First-principles data

According to HSE06 on r2SCAN geometries, substitutional In on the Si site at the C core of the basal 90° Shockley partial dislocation in SiC (silicon carbide) [No. 186] (4H polytype, Burgers vector 1/3⟨1-100⟩, line along ⟨11-20⟩, glide plane (0001), core structure: glide set, with the single-period reconstruction, one defect per 12.3 Å of line) (remark: the same calculation in r2SCAN missed its lab check in Si) has a segregation energy to the dislocation for charge state -1, sign chosen so that positive means attraction of 1.10 eV and a segregation energy to the dislocation for charge state 0, sign chosen so that positive means attraction of 1.45 eV.
At the r2SCAN level, an O atom (bonded to 1 In, 1 Ga and 2 Zn; to 1 In and 3 Zn without the defect; 3.43 Å from the defect) at an O vacancy holding one H (charge +1; as H on metal; the missing O was bonded to 4 Zn; nearest metals Zn at 1.9 Å, Zn at 1.9 Å, Zn at 1.9 Å, Zn at 2.2 Å and Ga at 3.4 Å) in amorphous mixed oxide of indium, gallium and zinc in the atomic proportions 5:1:6 (remark: not checked against measurements; a learned potential made the glass; without the cell's charged background, about 0.2 eV higher per unit of positive charge; with the core hole its sign may differ) shows an O 1s XPS binding energy shift (initial-state approximation) referenced to the mean of all O sites in the defect-free film of -0.31 eV and an initial-state O 1s core-level shift (CLS) from the same atom's binding energy in the pristine structure of 0.30 eV.
According to HSE06, Ni on Ge's site in rutile GeO2 [P42/mnm] (charge -1, spin 1/2, about D2h symmetry, nucleus: O with 3 Ge at 1.86 to 1.89 Å, 4.38 Å from the atom with the most spin, mean of 2 alike) has an isotropic part of the ¹⁷O hyperfine tensor of -9.17 MHz, an anisotropic ¹⁷O hyperfine coupling constant b (A∥ = a + 2b) of -1.13 MHz, a ¹⁷O nuclear quadrupole coupling e²Qq/h of 7.80 MHz, an asymmetry of the EFG tensor of 0.12, an integrated spin magnetization in the atom's Voronoi volume of 0.006 electrons and a PAW-sphere s spin population of the atom of 0.001 electrons.
At the HSE06 on r2SCAN geometries level, silicon-doped GaAlAs2 (P-4m2) with [Si_Ga] = 1.4×10²¹ cm⁻³ (12.5% of that sublattice) (ordered alloy, periodic array of neutral dopants, at the undoped r2SCAN lattice, no spin-orbit coupling) (remark: this method missed its lab check; the sampled k-points may miss some valleys) shows an absorption-edge blueshift for the pristine host with as many added electrons and a uniform compensating background of 0.457 eV, an optical effective mass of the undoped host with the same number of electrons added in a jellium background of 0.354 m_0 and an unscreened ħω_p (undoped host, same electron count, jellium background) of 2.31 eV.